Computed values

Calculations on post-aragonite CaCO₃ (under an applied pressure of 4 GPa) with r2SCAN yield a longest C bond length in the first coordination shell of 1.299 angstrom and a ΔV/V0 of -4.800 %.

With LDA, we obtain for RbAs4N3O6 (P6/mmm) an average volume per atom of 15.8 Å³ per atom.

Calculations on NbAg₃SeTe₃ (R3m) with HSE06 yield a ΔHf of -0.42 eV/atom.

Calculations on ULi₆O₆ (R3̄m) (+3% biaxial (0001) strain at constant perpendicular cell length) with r2SCAN+D4 yield a calculated band gap of 2.37 eV.

With MACE-MPA-0 (machine-learned potential), we obtain for GaNi₄La₂Si₃ (P4̄m2) a Hill-averaged shear modulus GH of 45.70 GPa, a Young's modulus (Voigt–Reuss–Hill average) of 119.0 GPa, a C11 of 175.0 GPa, a C12 of 43.48 GPa, a C13 of 79.06 GPa and a C33 of 147.3 GPa.

With r2SCAN, we obtain for Sr3In2O5Se (P4/mmm) a Hill-averaged shear modulus GH of 30.20 GPa, a Young's modulus (Voigt–Reuss–Hill average) of 81.24 GPa, a C11 of 162.1 GPa, a C12 of 111.2 GPa and a C13 of 48.74 GPa.

With MACE-MPA-0 (machine-learned potential), we obtain for ZrHfPb₂O₆ (P4/mmm) (remark: without LO-TO splitting) a highest Γ-point phonon frequency of 740 cm⁻¹.

With PET-MAD-S 1.6 (machine-learned potential), we obtain for PbPt₆Ta (P4/mmm) a ΔHf of -0.47 eV/atom.

Calculations on Sn₃V₂Se₁₀ (C2/m) with r2SCAN+D3(BJ) yield a ΔHf of -0.53 eV/atom.

Calculations on Sn₃VS₄Te₄ (C2) with HSE06 yield a calculated band gap of 0.00 eV.

With WC, we obtain for GaHf₄GeSi₂ (P6̄m2) a calculated band gap of 0.00 eV.

Calculations on NiCoFe₂Ge₈ (Immm) (+1.6% (010) biaxial strain) with PBEsol yield an average volume per atom of 16.9 Å³ per atom.

With PET-OMat-S (machine-learned potential), we obtain for CuPt₆Cr (Fm3̄m) (remark: without LO-TO splitting) a highest Γ-point phonon frequency of 214 cm⁻¹.

Calculations on MoWTaN₃ (R3) with r2SCAN yield a density of states within about 0.4 eV of the Fermi energy of 0.411 states/eV per atom.

Calculations on Co5Au (Cmmm) with MACE-MPA-0 (machine-learned potential) yield a ΔHf of 0.13 eV/atom.

Calculations on AgPt₅Si (P4/mmm) with r2SCAN yield a ΔHf of -0.32 eV/atom.

Calculations on C₈H₁₀ (Pbca) (-4.5% biaxial (100) strain at constant perpendicular cell length) with r2SCAN+D3(BJ) yield a strain energy per atom of 3.242 meV per atom and an average of the two in-plane principal stresses (tension taken as positive) of -1.481 GPa.

Calculations on In₃Cu₄Au (P3m1) with PET-OMat-S (machine-learned potential) yield a Hill-averaged shear modulus GH of 13.27 GPa, a Young's modulus (Voigt–Reuss–Hill average) of 37.65 GPa, a C11 of 96.10 GPa, a C12 of 78.24 GPa, a C13 of 53.45 GPa and a C33 of 131.1 GPa.

Calculations on Be8HfNb3 (Fmmm) with PET-MAD-S 1.6 (machine-learned potential) yield a ΔHf of -0.22 eV/atom.

With PET-MAD-S 1.6 (machine-learned potential), we obtain for SrMg2Ir4Si4 (I-42m) (-3% uniaxial strain along [100], other dimensions held) a strain energy per atom of 12.44 meV per atom and a tension-positive uniaxial stress of -7.513 GPa.

Calculations on Ni₄Co₃Fe₈Mn (P4mm) with HSE06 (remark: doubtful: it includes the strain energy of another functional's geometry) yield a ΔHf of 0.04 eV/atom.

With HSE06+D3, we obtain for C₁₈H₈N₄O₂ (C2/m) (under an applied pressure of 1.5 GPa) (remark: doubtful) an electron effective mass m* of 1.27 mₑ.

With LDA (VWN), we obtain for VS2 (Fd-3m) a net spin moment of 0.00 μB/atom.

With PET-OMat-S (machine-learned potential), we obtain for CuCo (R3̄m) (under an applied pressure of 10 GPa) a H − H(P3̄m1) of 89.52 meV per atom.